DFT results

Within HSE06 ΔSCF on r2SCAN+rVV10 geometries, a C atom (in a molecule with no bond to the surface; bonded to N and 2 C; C-N 1.37 Å, C-C 1.40 to 1.41 Å) of intact adsorbed benzotriazole on (101) surface of α-cristobalite SiO2 bearing 2.4 trimethylsiloxy and 2.4 OH groups per square nanometer (θ = 0.61 nm⁻²) (remark: not checked against measurements; one of several forms of this termination) is found to have a core-level C 1s binding-energy shift (relative to C bonded to N and 2 C in gaseous benzotriazole, 1.38, 1.40 and 1.41 Å from its heavy neighbours) of -0.66 eV.